Calculated properties

LaRh2Zn2B in P4/mmm by LAK => electronic DOS in a window of about ±0.2 eV centered on the Fermi energy 0.304 states/eV per atom
tetragonal V3Mo2Pd intermetallic in P4/mmm, no. 123 by HSE06 => electronic DOS in a window of about ±0.2 eV centered on the Fermi energy 0.745 states/eV per atom
cubic YAl intermetallic in Pm-3m, no. 221 by r2SCAN => electronic DOS in a window of about ±0.2 eV centered on the Fermi energy 0.329 states/eV per atom, ⟨vF⟩ 6.075 10⁵ m/s, modulus of rigidity (Hill average) 39.77 GPa, Young's modulus (Voigt–Reuss–Hill average) 99.68 GPa, stiffness matrix element C11 88.76 GPa, stiffness matrix element C12 56.60 GPa
monoclinic W3TaN4 (tungsten tantalum nitride) in Pm, no. 6 by PBEsol => electronic DOS in a window of about ±0.2 eV centered on the Fermi energy 0.566 states/eV per atom, modulus of rigidity (Hill average) 66.34 GPa, Young's modulus (Voigt–Reuss–Hill average) 185.2 GPa, Hill-averaged Poisson ratio 0.396, polycrystalline longitudinal sound velocity 5.289 km/s, polycrystalline shear wave velocity 2.193 km/s
Mo2P3 in P-6m2, +0.75% biaxial strain in the (0001) plane by PBEsol => electronic DOS in a window of about ±0.2 eV centered on the Fermi energy 0.223 states/eV per atom, energy relative to the unstrained structure 1.428 meV atom⁻¹, mean in-plane stress σ∥ (positive = tensile) 1.949 GPa
tetragonal Mg2Y3Lu intermetallic in P4/mmm, no. 123 by r²SCAN+rVV10 => electronic DOS in a window of about ±0.2 eV centered on the Fermi energy 1.239 states/eV per atom
trigonal Nb2W2MoC5 (niobium tungsten molybdenum carbide) in P3m1, no. 156 by rSCAN => electronic DOS in a window of about ±0.2 eV centered on the Fermi energy 0.408 states/eV per atom
orthorhombic WAu intermetallic in Cmme, no. 67, lattice fixed to that of NbAu by LDA => electronic DOS in a window of about ±0.2 eV centered on the Fermi energy 0.670 states/eV per atom, ⟨vF⟩ 5.381 10⁵ m/s
Sc2Se in I4/mmm by optB86b-vdW => electronic DOS in a window of about ±0.2 eV centered on the Fermi energy 0.823 states/eV per atom
trigonal MoIr2Si2 (molybdenum iridium silicide) in P-3m1, no. 164 by r²SCAN+rVV10 => electronic DOS in a window of about ±0.2 eV centered on the Fermi energy 0.663 states/eV per atom
orthorhombic RuIr3 intermetallic in Pmmm, no. 47 by rSCAN => electronic DOS in a window of about ±0.2 eV centered on the Fermi energy 0.925 states/eV per atom
orthorhombic ordered Ta0.25Nb0.75 in Cmcm, no. 63, lattice fixed to that of TaW3 by r2SCAN => electronic DOS in a window of about ±0.2 eV centered on the Fermi energy 1.227 states/eV per atom
trigonal Cd3Sb2 (cadmium antimonide) in P-3m1, no. 164 by OFR2 => electronic DOS in a window of about ±0.2 eV centered on the Fermi energy 0.317 states/eV per atom
tetragonal Ag3Co intermetallic in I4/mmm, no. 139 by r²SCAN+rVV10 (remark: not the ground state) => electronic DOS in a window of about ±0.2 eV centered on the Fermi energy 0.317 states/eV per atom, ⟨vF⟩ 9.788 10⁵ m/s, spin polarization ratio near the Fermi energy -15.53 %, maximum local spin moment 2.032 μ_B
D03 Cu3Al by SCAN => electronic DOS in a window of about ±0.2 eV centered on the Fermi energy 0.252 states/eV per atom, ⟨vF⟩ 12.30 10⁵ m/s
orthorhombic MoPt2 intermetallic in Immm, no. 71, +1.6% equibiaxial strain in (100) by HISS => electronic DOS in a window of about ±0.2 eV centered on the Fermi energy 0.472 states/eV per atom, ⟨vF⟩ 6.752 10⁵ m/s, energy relative to the unstrained structure 15.23 meV atom⁻¹, mean in-plane stress σ∥ (positive = tensile) 10.13 GPa